First-principles data

With r2SCAN, we obtain for NaLiNb2S4 in P-3m1 a minimum optical phonon frequency ω_min at the Γ point (imaginary modes negative) of 57.44 cm-1. With PBEsol, we obtain for Ga2Al3S8 in C2/m a minimum optical phonon frequency ω_min at the Γ point (imaginary modes negative) of 92.66 cm-1. With PBEsol, we obtain for LuSeF in P63/mmc, hexagonal a minimum optical phonon frequency ω_min at the Γ point (imaginary modes negative) of 72.44 cm-1, an average κL at 300 K of 3.769 W/m·K, a lattice thermal conductivity κ⊥ (normal to c) at 300 K of 3.826 W/m·K, a κL along the c axis at 300 K of 3.655 W/m·K and an isotopically pure lattice thermal conductivity κ_pure at 300 K, averaged over x, y and z of 3.841 W/m·K. Calculations on V2MoRu in P4/mmm, tetragonal with PBEsol yield a minimum optical phonon frequency ω_min at the Γ point (imaginary modes negative) of 145.8 cm-1.